rev-vdW-DF2 predicts that BHOH/Mo(321) (remark: this method missed its lab check) has an E_form (ref. BH3(g), H2O(g), H2(g)) of -3.30 eV.

transition-state theory on rev-vdW-DF2//r2SCAN+rVV10 predicts that the reaction PhPO3H2 → C6H6O3P* + H* (by C-H scission; PhPO3H2 = phenylphosphonic acid) on bare W(110) (1.13 nm² cell, gas at 10 Pa) (remark: this method missed its lab check on sticking probabilities; with estimated vibrations) has a log10 of the first-order rate constant for reaction of the adsorbed species, in s⁻¹, at 250 °C of 5.2.